Compound & Space group & Case & Functional & Remark & Result \\
\hline
antiperovskite Sc3AlC & Pm-3m & - & PET-MAD-S 1.6 (machine-learned potential) & - & V/N 18 Å³ per atom \\
tetragonal V$_{2}$SiO$_{5}$ & I4$_{1}$/amd & -3% axial strain in the [001] direction & MACE-MPA-0 (machine-learned potential) & - & lowest optical phonon frequency at Γ (imaginary shown as negative) 102.0 cm⁻¹ \\
orthorhombic La$_{2}$Cd$_{4}$Zn$_{2}$GaSn & C222 & - & HSE03 & - & lowest optical phonon frequency at Γ (imaginary shown as negative) -25.23 cm⁻¹ \\
monoclinic KAgH$_{2}$ & C2/m & - & vdW-DF-cx & - & V/N 18 Å³ per atom \\
triclinic SbP$_{3}$O$_{4}$F$_{4}$ & P1 & - & rVV10 & - & G$_{Hill}$ 7.70 GPa; E$_{Hill}$ 20.19 GPa; Poisson's ratio (Hill) 0.311 \\
Cs2FeCdC6N6 & Fm-3m & at 8 GPa & PBEsol & - & V/N 17 Å³ per atom \\
monoclinic AlGa$_{3}$GeAs$_{2}$Se & Cm & - & MACE-MPA-0+D3(BJ) (machine-learned potential) & - & ΔH$_{f}$ -0.3 eV per atom \\
hexagonal ScAl$_{2}$ & P6/mmm & - & PET-OMAD-S (machine-learned potential) & without LO-TO splitting & top zone-centre optical mode 378 cm⁻¹ \\